DFT results

When CdIn2Se3S [P1] is calculated with rSCAN, the conduction-band effective mass is 0.16 mₑ.

We ran r2SCAN on Hf5CP2N2 [Cm] and found that its calculated bandgap is 0.00 eV.

When ordered Mg0.5Zn0.5SiO3 [Cm] is calculated with MACE-MPA-0 (machine-learned potential) (remark: doubtful: the cell and its end members may not have kept one structure), the E_mix (ref. MgSiO3 and ZnSiO3, both C2/m) is 4.982 meV per atom.

We ran LDA on ordered Ga0.5Al0.5N [P3m1] and found that its calculated bandgap is 2.77 eV.

We ran PBEsol on Mn_Ga (site 2 of 3) in ordered In0.25Ga0.75N [P3m1] (16.7% Mn substitution) (remark: doubtful: the moment doesn't fit the electron count, so bands are partly filled on this k-mesh) and found that its net spin magnetization integrated over the cell is 3.63 Bohr magnetons and its maximum local spin moment is 3.273 Bohr magnetons.

We ran PBEsol on Fe_Mo in a sheet of molybdenum disulfide (substituted fraction x = 1/12) and found that its maximum local spin moment is 1.136 Bohr magnetons.

In experiments on undoped YVO4 (I41/amd), the band gap is 3.7 eV (phosphor host, Eu activated). We ran WC on Hf_V in zircon-type yttrium orthovanadate (substituted fraction x = 1/6) and found that its calculated largest gap near EF is 2.978 eV and its calculated occupied-unoccupied gap is 0.000 eV.

We ran PBE on Br_S in Hf2CS [R-3m] (substituted fraction x = 1/7) and found that its substitution energy is 2.33 eV.

We ran RPBE on a nanosheet of BiSbTa2Se8 and found that its mean density of states in a window of roughly ±0.4 eV centred on EF is 0.269 states/eV per atom.

When a (001)-oriented TaW6 surface [C2/m] (21.1-Å-thick slab) is calculated with LDA, the mean density of states in a window of roughly ±0.2 eV centred on EF is 0.512 states/eV per atom.

We ran revPBE+D3(BJ) on the (11-20) surface of CuGaPCl [R3m] (3.9 Å film) and found that its electron affinity (EA) is 2.96 eV.

When TaNbN [P31m] is calculated with r2SCAN, the mean density of states in a window of roughly ±0.4 eV centred on EF is 0.365 states/eV per atom.